Calculated properties

r2SCAN+U predicts that ScMnF7 (P21) has a C11 of 81.0 GPa, a C12 of 26.0 GPa, a C13 of 25.2 GPa, a C22 of 99.6 GPa, a C23 of 27.7 GPa and a C33 of 140 GPa.
DFT-r2SCAN gives PuLiO3 (Pnma) a Pu spin moment magnitude (with SOC) of 2.57 Bohr magnetons and a total spin magnetization with SOC of 2.84 μB per formula unit.
r2SCAN+U shifted to the HSE06 gap gives Ba2LaMoO6 (C2/m) a long-wavelength refractive index of 2.19, an ion-clamped dielectric constant of 4.79, an index of refraction n for 589 nm light of 2.27, a long-wavelength refractive-index anisotropy of 0.062, a birefringence (λ = 589 nm) of 0.076 and a direct absorption edge (α = 1 μm⁻¹) of 3.11 eV.
DFT-r2SCAN predicts that Zn6PtIr2 (P6/mmm) has a ⟨V_Bader⟩(Ir) of 19.1 Å3, a ⟨V_Bader⟩(Pt) of 19.2 Å3 and a ⟨V_Bader⟩(Zn) of 11.0 Å3.